Relaxed structures from a DFT study of the etch step (*N)2(*NH)SiCl + HF(g) + H2O(g) → (*N)2(*NH)SiF + HCl(g) + H2O(g) (HF replacing Cl, with H2O as the proton's relay) on β-Si3N4(0001) with 6.0 Cl and 6.0 NH per nm²

They can include metastable forms, forms that only their symmetry keeps from distorting, and reference structures, such as a clean host or a free molecule. Many lattices were held, and may come from another functional. Learned potentials proposed many of the starting structures, and made any amorphous part.

A slab (9 Cl, 1 F, 30 H, 60 N, 1 O and 45 Si atoms), relaxed in r2SCAN+rVV10 with the first 60 atoms held:
146
Lattice="13.1581 0 0 -6.5791 11.3953 0 0 0 25" pbc="T T F"
H 10.907 0.976 6
H 6.859 1.361 6
H 1.971 1.461 6
H 4.328 4.775 6
H 0.28 5.159 6
H 8.55 5.26 6
H -2.251 8.573 6
H 6.859 8.958 6
H 1.971 9.058 6
H 4.546 1.866 6.36
H -0.657 2.727 6.36
H 9.269 3.005 6.359
H -2.033 5.664 6.36
H 5.922 6.525 6.36
H 2.689 6.803 6.359
H 4.546 9.463 6.36
H -0.657 10.323 6.36
H -3.89 10.602 6.359
N 8.772 0 7.197
Si 10.487 0.212 7.197
Si 7.731 1.379 7.197
Si 1.52 2.207 7.197
N -0.203 2.392 7.197
N 4.609 2.426 7.197
N 8.752 2.779 7.197
N 2.193 3.798 7.197
Si 3.908 4.011 7.197
Si 1.152 5.177 7.197
Si 8.099 6.006 7.197
N -1.97 6.225 7.197
N 6.376 6.191 7.197
N 2.173 6.577 7.197
N -4.386 7.597 7.197
Si -2.672 7.809 7.197
Si 7.731 8.975 7.197
Si 1.52 9.804 7.197
N -0.203 9.989 7.197
N 4.609 10.023 7.197
N -4.406 10.375 7.197
N 4.386 0 8.649
N 10.985 1.02 8.649
N 1.97 1.372 8.649
N 6.783 1.406 8.649
Si 5.059 1.591 8.649
Si -1.152 2.42 8.649
Si 9.251 3.586 8.649
N -2.193 3.799 8.649
N 4.406 4.818 8.649
N 0.203 5.205 8.649
N 8.549 5.171 8.649
Si -1.52 5.389 8.649
Si 5.427 6.218 8.649
Si 2.672 7.384 8.649
N 4.386 7.597 8.649
N -2.173 8.617 8.649
N 1.97 8.969 8.649
N 6.782 9.003 8.649
Si 5.059 9.188 8.649
Si -1.152 10.017 8.649
Si -3.908 11.183 8.649
N 8.772 0 10.103
Si 10.489 0.207 10.1
Si 7.736 1.383 10.097
Si 1.51 2.209 10.097
N -0.216 2.388 10.102
N 4.618 2.419 10.096
N 8.754 2.79 10.097
N 2.192 3.798 10.108
Si 3.908 4.003 10.096
Si 1.156 5.183 10.097
Si 8.092 6.006 10.099
N -1.962 6.216 10.097
N 6.365 6.184 10.097
N 2.177 6.586 10.095
N -4.386 7.596 10.105
Si -2.669 7.801 10.097
Si 7.737 8.98 10.097
Si 1.512 9.806 10.097
N -0.215 9.985 10.097
N 4.618 10.017 10.096
N -4.404 10.387 10.096
N 1.984 1.385 11.549
N 6.785 1.39 11.549
N 4.387 4.824 11.549
N 0.206 5.189 11.549
Si 2.676 7.397 11.549
N -2.19 8.62 11.55
N 1.983 8.978 11.547
N 6.786 8.985 11.548
N 4.386 0 11.645
N 10.967 1.024 11.553
Si 5.07 1.587 11.554
Si -1.161 2.41 11.566
Si 9.247 3.594 11.558
N 10.964 3.797 11.646
N 8.557 5.179 11.551
Si -1.512 5.383 11.557
Si 5.42 6.211 11.555
N 4.39 7.597 11.637
Si 5.07 9.186 11.554
Si -1.161 10.008 11.556
Si -3.91 11.193 11.555
N -0.144 2.393 12.934
N 4.58 2.482 12.918
N 8.72 2.723 12.923
N 6.431 6.185 12.925
N -2.006 6.273 12.921
N 2.161 6.519 12.91
N -0.143 9.984 12.92
N 4.574 10.071 12.918
N -4.435 10.317 12.916
Si 10.464 0.217 12.998
Si 7.736 1.353 12.99
Si 1.533 2.22 12.991
Si 3.88 4.015 12.983
Si 1.158 5.165 12.987
Si 8.112 6.016 12.995
Si -2.697 7.813 12.99
Si 7.735 8.951 12.989
Si 1.536 9.817 12.988
N 2.188 3.799 13.076
N 8.768 7.593 13.059
N 2.19 11.391 13.055
H 4.573 1.948 13.779
H -0.598 2.605 13.818
H 9.196 2.97 13.783
H -2.031 5.736 13.78
H 5.982 6.49 13.78
H 2.582 6.817 13.782
H 4.59 9.548 13.785
H -0.6 10.245 13.786
H -3.965 10.57 13.778
Cl 10.966 1.085 14.788
Cl 2.075 1.321 14.774
Cl 6.719 1.345 14.791
Cl 4.383 4.883 14.806
Cl 8.624 5.142 14.792
Cl 0.158 5.223 14.786
Cl -2.197 8.698 14.789
Cl 2.044 8.94 14.789
Cl 6.723 8.948 14.79
H 2.185 4.191 16.326
F -0.381 2.709 16.627
H 0.462 3.097 16.852
O 1.903 3.77 17.149
H 2.576 3.104 17.327

A slab (9 Cl, 1 F, 30 H, 60 N, 1 O and 45 Si atoms), relaxed in r2SCAN+rVV10 with the first 60 atoms held:
146
Lattice="13.1581 0 0 -6.5791 11.3953 0 0 0 25" pbc="T T F"
H 10.907 0.976 6
H 6.859 1.361 6
H 1.971 1.461 6
H 4.328 4.775 6
H 0.28 5.159 6
H 8.55 5.26 6
H -2.251 8.573 6
H 6.859 8.958 6
H 1.971 9.058 6
H 4.546 1.866 6.36
H -0.657 2.727 6.36
H 9.269 3.005 6.359
H -2.033 5.664 6.36
H 5.922 6.525 6.36
H 2.689 6.803 6.359
H 4.546 9.463 6.36
H -0.657 10.323 6.36
H -3.89 10.602 6.359
N 8.772 0 7.197
Si 10.487 0.212 7.197
Si 7.731 1.379 7.197
Si 1.52 2.207 7.197
N -0.203 2.392 7.197
N 4.609 2.426 7.197
N 8.752 2.779 7.197
N 2.193 3.798 7.197
Si 3.908 4.011 7.197
Si 1.152 5.177 7.197
Si 8.099 6.006 7.197
N -1.97 6.225 7.197
N 6.376 6.191 7.197
N 2.173 6.577 7.197
N -4.386 7.597 7.197
Si -2.672 7.809 7.197
Si 7.731 8.975 7.197
Si 1.52 9.804 7.197
N -0.203 9.989 7.197
N 4.609 10.023 7.197
N -4.406 10.375 7.197
N 4.386 0 8.649
N 10.985 1.02 8.649
N 1.97 1.372 8.649
N 6.783 1.406 8.649
Si 5.059 1.591 8.649
Si -1.152 2.42 8.649
Si 9.251 3.586 8.649
N -2.193 3.799 8.649
N 4.406 4.818 8.649
N 0.203 5.205 8.649
N 8.549 5.171 8.649
Si -1.52 5.389 8.649
Si 5.427 6.218 8.649
Si 2.672 7.384 8.649
N 4.386 7.597 8.649
N -2.173 8.617 8.649
N 1.97 8.969 8.649
N 6.782 9.003 8.649
Si 5.059 9.188 8.649
Si -1.152 10.017 8.649
Si -3.908 11.183 8.649
N 8.771 0 10.104
Si 10.487 0.204 10.096
Si 7.735 1.385 10.1
Si 1.512 2.214 10.085
N -0.214 2.392 10.092
N 4.62 2.419 10.099
N 8.753 2.791 10.096
N 2.195 3.803 10.108
Si 3.912 4.002 10.098
Si 1.158 5.186 10.097
Si 8.091 6.009 10.097
N -1.958 6.219 10.096
N 6.363 6.184 10.098
N 2.179 6.59 10.099
N -4.386 7.597 10.103
Si -2.668 7.804 10.1
Si 7.737 8.982 10.1
Si 1.511 9.806 10.099
N -0.215 9.986 10.098
N 4.619 10.014 10.098
N -4.401 10.386 10.102
N 10.969 1.026 11.545
N 1.986 1.391 11.522
Si -1.165 2.414 11.547
N 8.561 5.187 11.55
N 4.385 -0.001 11.639
N 6.787 1.398 11.553
Si 5.071 1.582 11.559
Si 9.249 3.602 11.552
N -2.192 3.8 11.632
N 4.394 4.814 11.559
N 0.211 5.186 11.552
Si -1.508 5.383 11.552
Si 5.421 6.21 11.56
Si 2.672 7.399 11.559
N 4.389 7.597 11.648
N -2.187 8.621 11.554
N 1.979 8.981 11.553
N 6.794 8.994 11.557
Si 5.076 9.187 11.559
Si -1.161 10.01 11.559
Si -3.91 11.199 11.562
Si 1.529 2.219 12.949
N -0.144 2.398 12.906
N 4.556 2.453 12.934
N 8.734 2.731 12.916
N 6.439 6.195 12.924
N -2.007 6.266 12.915
N 2.15 6.519 12.922
N -0.145 10.001 12.926
N 4.581 10.08 12.921
Si 10.466 0.223 12.988
Si 7.741 1.367 12.997
Si 3.885 3.999 12.991
Si 1.16 5.154 12.993
Si 8.121 6.036 12.989
Si -2.684 7.812 12.999
Si 7.747 8.977 13.003
Si 1.533 9.828 12.993
N -4.446 10.364 12.951
N 8.774 0.005 13.057
N 2.191 3.789 13.099
N -4.381 7.613 13.058
H 4.528 1.903 13.788
H -0.601 2.666 13.77
H 9.17 3.014 13.785
H -2.017 5.736 13.778
H 6.001 6.535 13.772
H 2.585 6.807 13.791
H 4.587 9.556 13.788
H -0.604 10.278 13.787
H -4.027 10.671 13.827
F 1.951 1.419 14.259
Cl 10.974 1.104 14.789
Cl 6.749 1.387 14.792
Cl 4.417 4.892 14.796
Cl 0.147 5.154 14.802
Cl 8.634 5.16 14.79
Cl -2.155 8.642 14.799
Cl 2.05 8.948 14.789
Cl 6.722 8.947 14.797
H 1.739 2.824 16.248
H 3.073 3.562 16.31
Cl 3.828 0.224 16.367
H 3.272 1.422 16.571
O 2.552 2.885 16.765

A slab (9 Cl, 1 F, 30 H, 60 N, 1 O and 45 Si atoms), relaxed in r2SCAN+rVV10 with the first 60 atoms held:
146
Lattice="13.1581 0 0 -6.5791 11.3953 0 0 0 25" pbc="T T F"
H 10.907 0.976 6
H 6.859 1.361 6
H 1.971 1.461 6
H 4.328 4.775 6
H 0.28 5.159 6
H 8.55 5.26 6
H -2.251 8.573 6
H 6.859 8.958 6
H 1.971 9.058 6
H 4.546 1.866 6.36
H -0.657 2.727 6.36
H 9.269 3.005 6.359
H -2.033 5.664 6.36
H 5.922 6.525 6.36
H 2.689 6.803 6.359
H 4.546 9.463 6.36
H -0.657 10.323 6.36
H -3.89 10.602 6.359
N 8.772 0 7.197
Si 10.487 0.212 7.197
Si 7.731 1.379 7.197
Si 1.52 2.207 7.197
N -0.203 2.392 7.197
N 4.609 2.426 7.197
N 8.752 2.779 7.197
N 2.193 3.798 7.197
Si 3.908 4.011 7.197
Si 1.152 5.177 7.197
Si 8.099 6.006 7.197
N -1.97 6.225 7.197
N 6.376 6.191 7.197
N 2.173 6.577 7.197
N -4.386 7.597 7.197
Si -2.672 7.809 7.197
Si 7.731 8.975 7.197
Si 1.52 9.804 7.197
N -0.203 9.989 7.197
N 4.609 10.023 7.197
N -4.406 10.375 7.197
N 4.386 0 8.649
N 10.985 1.02 8.649
N 1.97 1.372 8.649
N 6.783 1.406 8.649
Si 5.059 1.591 8.649
Si -1.152 2.42 8.649
Si 9.251 3.586 8.649
N -2.193 3.799 8.649
N 4.406 4.818 8.649
N 0.203 5.205 8.649
N 8.549 5.171 8.649
Si -1.52 5.389 8.649
Si 5.427 6.218 8.649
Si 2.672 7.384 8.649
N 4.386 7.597 8.649
N -2.173 8.617 8.649
N 1.97 8.969 8.649
N 6.782 9.003 8.649
Si 5.059 9.188 8.649
Si -1.152 10.017 8.649
Si -3.908 11.183 8.649
Si 10.485 0.199 10.095
Si 7.732 1.384 10.102
Si 1.513 2.209 10.099
N -0.212 2.385 10.089
N 4.62 2.416 10.101
N 8.748 2.79 10.09
N 2.197 3.797 10.105
Si 3.915 4 10.101
Si 1.163 5.183 10.095
Si 8.089 6.012 10.096
N -1.962 6.219 10.088
N 6.362 6.192 10.099
N 2.181 6.59 10.099
N -4.386 7.601 10.11
Si -2.667 7.803 10.1
Si 7.738 8.987 10.099
Si 1.507 9.804 10.101
N -0.218 9.984 10.101
N 4.62 10.011 10.099
N -4.403 10.39 10.099
N 2.189 11.393 10.104
N 10.971 1.013 11.545
Si -1.175 2.409 11.532
Si 9.251 3.606 11.537
N 0.211 5.193 11.543
N 8.555 5.187 11.548
Si -1.505 5.365 11.527
N 4.386 -0.001 11.621
N 1.962 1.381 11.561
N 6.791 1.405 11.562
Si 5.073 1.583 11.564
N 10.962 3.792 11.59
N 4.401 4.808 11.562
Si 5.416 6.208 11.561
Si 2.667 7.402 11.56
N 4.387 7.599 11.647
N -2.174 8.605 11.565
N 1.962 8.981 11.562
N 6.799 9.008 11.565
Si 5.076 9.185 11.562
Si -1.163 10.01 11.564
Si -3.906 11.202 11.557
N -0.174 2.433 12.895
N 4.553 2.443 12.94
N 8.766 2.729 12.902
N -2.032 6.214 12.891
N 6.44 6.209 12.922
N 2.146 6.523 12.921
N -0.166 10.019 12.944
N 4.577 10.073 12.926
N -4.393 10.332 12.941
Si 10.46 0.217 12.989
Si 7.753 1.384 13.003
Si 1.495 2.236 12.99
Si 3.885 3.993 12.999
Si 1.158 5.156 12.987
Si 8.117 6.026 12.993
Si -2.67 7.765 12.991
Si 7.768 8.97 12.994
Si 1.513 9.833 13.001
N 8.767 0.005 13.063
N 2.189 3.796 13.058
N -4.371 7.602 13.082
H 4.511 1.878 13.786
H -0.641 2.661 13.764
H 9.198 3.019 13.771
H -1.979 5.7 13.762
H 5.975 6.441 13.792
H 2.604 6.784 13.787
H 4.52 9.528 13.779
H -0.628 10.369 13.782
H -3.819 10.552 13.752
Cl 10.978 1.093 14.791
Cl 6.828 1.493 14.821
Cl 4.392 4.887 14.794
Cl 8.604 5.141 14.797
Cl 0.142 5.162 14.788
Cl -2.033 8.426 14.837
Cl 2.042 8.947 14.794
Cl 6.743 8.975 14.809
Cl 1.817 1.425 14.851
F -2.226 11.359 14.942
H -2.812 11.02 15.644
H -4.72 10.594 16.362
H -3.744 9.419 16.477
O -3.815 10.372 16.618

A slab (9 Cl, 1 F, 30 H, 60 N, 1 O and 45 Si atoms), relaxed in r2SCAN+rVV10 with the first 60 atoms held:
146
Lattice="13.1581 0 0 -6.5791 11.3953 0 0 0 25" pbc="T T F"
H 10.907 0.976 6
H 6.859 1.361 6
H 1.971 1.461 6
H 4.328 4.775 6
H 0.28 5.159 6
H 8.55 5.26 6
H -2.251 8.573 6
H 6.859 8.958 6
H 1.971 9.058 6
H 4.546 1.866 6.36
H -0.657 2.727 6.36
H 9.269 3.005 6.359
H -2.033 5.664 6.36
H 5.922 6.525 6.36
H 2.689 6.803 6.359
H 4.546 9.463 6.36
H -0.657 10.323 6.36
H -3.89 10.602 6.359
N 8.772 0 7.197
Si 10.487 0.212 7.197
Si 7.731 1.379 7.197
Si 1.52 2.207 7.197
N -0.203 2.392 7.197
N 4.609 2.426 7.197
N 8.752 2.779 7.197
N 2.193 3.798 7.197
Si 3.908 4.011 7.197
Si 1.152 5.177 7.197
Si 8.099 6.006 7.197
N -1.97 6.225 7.197
N 6.376 6.191 7.197
N 2.173 6.577 7.197
N -4.386 7.597 7.197
Si -2.672 7.809 7.197
Si 7.731 8.975 7.197
Si 1.52 9.804 7.197
N -0.203 9.989 7.197
N 4.609 10.023 7.197
N -4.406 10.375 7.197
N 4.386 0 8.649
N 10.985 1.02 8.649
N 1.97 1.372 8.649
N 6.783 1.406 8.649
Si 5.059 1.591 8.649
Si -1.152 2.42 8.649
Si 9.251 3.586 8.649
N -2.193 3.799 8.649
N 4.406 4.818 8.649
N 0.203 5.205 8.649
N 8.549 5.171 8.649
Si -1.52 5.389 8.649
Si 5.427 6.218 8.649
Si 2.672 7.384 8.649
N 4.386 7.597 8.649
N -2.173 8.617 8.649
N 1.97 8.969 8.649
N 6.782 9.003 8.649
Si 5.059 9.188 8.649
Si -1.152 10.017 8.649
Si -3.908 11.183 8.649
N 8.772 0 10.103
Si 10.489 0.207 10.1
Si 7.736 1.383 10.097
Si 1.51 2.209 10.097
N -0.216 2.389 10.102
N 4.617 2.419 10.096
N 8.754 2.79 10.097
N 2.192 3.798 10.107
Si 3.908 4.003 10.096
Si 1.156 5.183 10.097
Si 8.092 6.006 10.099
N -1.963 6.215 10.097
N 6.365 6.185 10.096
N 2.178 6.586 10.095
N -4.386 7.596 10.104
Si -2.669 7.801 10.097
Si 7.737 8.98 10.097
Si 1.512 9.807 10.097
N -0.215 9.986 10.097
N 4.617 10.016 10.095
N -4.404 10.387 10.096
N 1.984 1.385 11.549
N 6.785 1.389 11.549
N 4.388 4.824 11.548
N 0.206 5.189 11.548
Si 2.676 7.397 11.549
N -2.19 8.62 11.549
N 1.982 8.978 11.547
N 6.786 8.985 11.548
N 4.385 0 11.645
N 10.967 1.024 11.553
Si 5.07 1.587 11.554
Si -1.161 2.41 11.566
Si 9.247 3.594 11.558
N 10.963 3.796 11.646
N 8.557 5.178 11.551
Si -1.512 5.382 11.556
Si 5.419 6.212 11.554
N 4.39 7.598 11.637
Si 5.07 9.186 11.554
Si -1.161 10.008 11.556
Si -3.91 11.194 11.555
N -0.144 2.392 12.934
N 4.581 2.482 12.918
N 8.72 2.723 12.923
N 6.43 6.185 12.925
N -2.008 6.273 12.92
N 2.16 6.519 12.91
N -0.144 9.985 12.92
N 4.574 10.071 12.918
N -4.435 10.318 12.917
Si 10.464 0.217 12.998
Si 7.736 1.353 12.99
Si 1.533 2.22 12.991
Si 3.88 4.015 12.982
Si 1.157 5.165 12.988
Si 8.111 6.016 12.994
Si -2.697 7.812 12.989
Si 7.735 8.951 12.988
Si 1.535 9.818 12.988
N 2.188 3.799 13.075
N 8.768 7.593 13.059
N 2.19 11.391 13.055
H 4.573 1.948 13.778
H -0.597 2.608 13.818
H 9.195 2.971 13.783
H -2.029 5.737 13.78
H 5.982 6.494 13.78
H 2.578 6.819 13.783
H 4.591 9.548 13.785
H -0.601 10.243 13.786
H -3.967 10.572 13.778
Cl 10.967 1.086 14.788
Cl 2.079 1.325 14.775
Cl 6.719 1.345 14.791
Cl 4.384 4.881 14.807
Cl 8.621 5.143 14.792
Cl 0.156 5.218 14.785
Cl -2.196 8.694 14.789
Cl 2.042 8.94 14.789
Cl 6.723 8.949 14.79
H 2.289 4.119 16.316
F -0.354 2.706 16.636
H 0.486 3.111 16.846
O 1.923 3.794 17.149
H 2.562 3.146 17.465

A slab (9 Cl, 1 F, 30 H, 60 N, 1 O and 45 Si atoms), relaxed in r2SCAN+rVV10 with the first 60 atoms held:
146
Lattice="13.1581 0 0 -6.5791 11.3953 0 0 0 25" pbc="T T F"
H 10.907 0.976 6
H 6.859 1.361 6
H 1.971 1.461 6
H 4.328 4.775 6
H 0.28 5.159 6
H 8.55 5.26 6
H -2.251 8.573 6
H 6.859 8.958 6
H 1.971 9.058 6
H 4.546 1.866 6.36
H -0.657 2.727 6.36
H 9.269 3.005 6.359
H -2.033 5.664 6.36
H 5.922 6.525 6.36
H 2.689 6.803 6.359
H 4.546 9.463 6.36
H -0.657 10.323 6.36
H -3.89 10.602 6.359
N 8.772 0 7.197
Si 10.487 0.212 7.197
Si 7.731 1.379 7.197
Si 1.52 2.207 7.197
N -0.203 2.392 7.197
N 4.609 2.426 7.197
N 8.752 2.779 7.197
N 2.193 3.798 7.197
Si 3.908 4.011 7.197
Si 1.152 5.177 7.197
Si 8.099 6.006 7.197
N -1.97 6.225 7.197
N 6.376 6.191 7.197
N 2.173 6.577 7.197
N -4.386 7.597 7.197
Si -2.672 7.809 7.197
Si 7.731 8.975 7.197
Si 1.52 9.804 7.197
N -0.203 9.989 7.197
N 4.609 10.023 7.197
N -4.406 10.375 7.197
N 4.386 0 8.649
N 10.985 1.02 8.649
N 1.97 1.372 8.649
N 6.783 1.406 8.649
Si 5.059 1.591 8.649
Si -1.152 2.42 8.649
Si 9.251 3.586 8.649
N -2.193 3.799 8.649
N 4.406 4.818 8.649
N 0.203 5.205 8.649
N 8.549 5.171 8.649
Si -1.52 5.389 8.649
Si 5.427 6.218 8.649
Si 2.672 7.384 8.649
N 4.386 7.597 8.649
N -2.173 8.617 8.649
N 1.97 8.969 8.649
N 6.782 9.003 8.649
Si 5.059 9.188 8.649
Si -1.152 10.017 8.649
Si -3.908 11.183 8.649
N 8.772 0 10.104
Si 10.488 0.206 10.099
Si 7.736 1.383 10.098
Si 1.513 2.21 10.097
N -0.214 2.389 10.097
N 4.619 2.419 10.097
N 8.754 2.79 10.097
N 2.193 3.799 10.103
Si 3.909 4.004 10.098
Si 1.157 5.182 10.098
Si 8.092 6.007 10.097
N -1.963 6.216 10.097
N 6.366 6.188 10.097
N 2.176 6.587 10.097
N -4.386 7.597 10.106
Si -2.669 7.802 10.097
Si 7.737 8.98 10.095
Si 1.512 9.806 10.098
N -0.215 9.986 10.097
N 4.617 10.015 10.097
N -4.403 10.386 10.097
N 1.986 1.385 11.547
N 6.786 1.389 11.55
N 4.389 4.825 11.549
N 0.206 5.188 11.549
N 8.564 5.182 11.549
N -2.19 8.623 11.549
N 1.981 8.979 11.549
N 6.784 8.983 11.546
N 4.386 0.001 11.646
N 10.969 1.024 11.55
Si 5.071 1.589 11.557
Si -1.159 2.411 11.558
Si 9.249 3.595 11.556
N -2.193 3.797 11.644
Si -1.509 5.383 11.556
Si 5.418 6.211 11.555
Si 2.668 7.394 11.557
N 4.385 7.596 11.644
Si 5.066 9.184 11.555
Si -1.16 10.011 11.557
Si -3.909 11.197 11.555
N -0.14 2.39 12.92
N 4.583 2.483 12.921
N 8.721 2.727 12.922
N 6.437 6.191 12.92
N -2.001 6.276 12.921
N 2.141 6.523 12.92
N -0.144 9.987 12.922
N 4.579 10.074 12.921
N -4.438 10.323 12.919
Si 10.468 0.221 12.997
Si 7.737 1.356 12.991
Si 1.539 2.221 12.993
Si 3.884 4.018 12.99
Si 1.156 5.153 12.991
Si 8.114 6.018 12.99
Si -2.693 7.813 12.988
Si 7.74 8.952 12.978
Si 1.536 9.821 12.99
N 8.773 -0.001 13.058
N 2.193 3.799 13.055
N -4.386 7.595 13.063
H 4.575 1.952 13.784
H -0.602 2.614 13.794
H 9.196 2.975 13.782
H -1.986 5.751 13.787
H 5.971 6.422 13.79
H 2.595 6.79 13.786
H 4.55 9.54 13.781
H -0.597 10.273 13.783
H -3.995 10.606 13.786
Cl 10.976 1.087 14.792
Cl 2.056 1.347 14.784
Cl 6.723 1.348 14.792
Cl 4.384 4.899 14.792
Cl 0.143 5.145 14.79
Cl 8.621 5.147 14.794
Cl -2.197 8.695 14.794
Cl 2.049 8.945 14.79
Cl 6.72 8.951 14.791
H -4.708 9.593 16.455
O -4.465 10.333 17.028
H -5.816 11.261 17.214
F -0.039 0.366 17.301
H -4.135 9.936 17.841

A slab (9 Cl, 1 F, 30 H, 60 N, 1 O and 45 Si atoms), relaxed in r2SCAN+rVV10 with the first 60 atoms held:
146
Lattice="13.1581 0 0 -6.5791 11.3953 0 0 0 25" pbc="T T F"
H 10.907 0.976 6
H 6.859 1.361 6
H 1.971 1.461 6
H 4.328 4.775 6
H 0.28 5.159 6
H 8.55 5.26 6
H -2.251 8.573 6
H 6.859 8.958 6
H 1.971 9.058 6
H 4.546 1.866 6.36
H -0.657 2.727 6.36
H 9.269 3.005 6.359
H -2.033 5.664 6.36
H 5.922 6.525 6.36
H 2.689 6.803 6.359
H 4.546 9.463 6.36
H -0.657 10.323 6.36
H -3.89 10.602 6.359
N 8.772 0 7.197
Si 10.487 0.212 7.197
Si 7.731 1.379 7.197
Si 1.52 2.207 7.197
N -0.203 2.392 7.197
N 4.609 2.426 7.197
N 8.752 2.779 7.197
N 2.193 3.798 7.197
Si 3.908 4.011 7.197
Si 1.152 5.177 7.197
Si 8.099 6.006 7.197
N -1.97 6.225 7.197
N 6.376 6.191 7.197
N 2.173 6.577 7.197
N -4.386 7.597 7.197
Si -2.672 7.809 7.197
Si 7.731 8.975 7.197
Si 1.52 9.804 7.197
N -0.203 9.989 7.197
N 4.609 10.023 7.197
N -4.406 10.375 7.197
N 4.386 0 8.649
N 10.985 1.02 8.649
N 1.97 1.372 8.649
N 6.783 1.406 8.649
Si 5.059 1.591 8.649
Si -1.152 2.42 8.649
Si 9.251 3.586 8.649
N -2.193 3.799 8.649
N 4.406 4.818 8.649
N 0.203 5.205 8.649
N 8.549 5.171 8.649
Si -1.52 5.389 8.649
Si 5.427 6.218 8.649
Si 2.672 7.384 8.649
N 4.386 7.597 8.649
N -2.173 8.617 8.649
N 1.97 8.969 8.649
N 6.782 9.003 8.649
Si 5.059 9.188 8.649
Si -1.152 10.017 8.649
Si -3.908 11.183 8.649
N 8.772 -0.001 10.103
Si 10.489 0.206 10.099
Si 7.736 1.383 10.098
Si 1.513 2.209 10.098
N -0.214 2.388 10.097
N 4.619 2.42 10.096
N 8.752 2.791 10.097
N 2.193 3.798 10.103
Si 3.909 4.004 10.098
Si 1.157 5.182 10.098
Si 8.092 6.007 10.098
N -1.962 6.217 10.098
N 6.366 6.185 10.097
N 2.176 6.588 10.097
N -4.386 7.597 10.105
Si -2.67 7.802 10.096
Si 7.735 8.98 10.096
Si 1.513 9.806 10.098
N -0.215 9.986 10.097
N 4.618 10.017 10.096
N -4.403 10.386 10.097
N 10.967 1.027 11.55
N 1.987 1.384 11.547
N 6.786 1.389 11.549
N 4.389 4.825 11.549
N 0.206 5.188 11.549
N 8.564 5.182 11.55
N -2.19 8.625 11.548
N 1.98 8.978 11.549
N 6.783 8.981 11.545
N 4.387 0.001 11.646
Si 5.07 1.59 11.556
Si -1.159 2.412 11.559
Si 9.249 3.595 11.557
N -2.193 3.798 11.647
Si -1.509 5.384 11.557
Si 5.418 6.211 11.555
Si 2.669 7.393 11.557
N 4.385 7.596 11.644
Si 5.066 9.184 11.556
Si -1.159 10.012 11.556
Si -3.909 11.194 11.554
N -0.139 2.387 12.92
N 4.583 2.482 12.921
N 8.719 2.728 12.923
N 6.436 6.188 12.921
N -1.998 6.28 12.922
N 2.141 6.522 12.921
N -0.143 9.986 12.922
N 4.58 10.076 12.92
N -4.44 10.32 12.916
Si 10.468 0.222 12.997
Si 7.737 1.355 12.99
Si 1.54 2.22 12.992
Si 3.885 4.019 12.99
Si 1.156 5.152 12.992
Si 8.113 6.017 12.991
Si -2.698 7.814 12.981
Si 7.733 8.951 12.984
Si 1.538 9.82 12.991
N 8.772 0 13.057
N 2.194 3.797 13.057
N 8.771 7.596 13.062
H 4.578 1.953 13.784
H -0.601 2.612 13.794
H 9.194 2.976 13.783
H -1.993 5.752 13.787
H 5.974 6.439 13.788
H 2.597 6.789 13.786
H 4.583 9.552 13.788
H -0.593 10.284 13.78
H -4.03 10.63 13.789
Cl 10.972 1.092 14.791
Cl 2.05 1.346 14.789
Cl 6.721 1.348 14.792
Cl 4.386 4.896 14.793
Cl 0.142 5.142 14.789
Cl 8.625 5.148 14.793
Cl -2.193 8.695 14.799
Cl 2.05 8.946 14.79
Cl 6.723 8.949 14.786
H -4.237 9.252 16.504
F -6.46 11.377 17.129
H -5.719 10.788 17.186
O -4.431 9.77 17.294
H -3.591 10.15 17.571
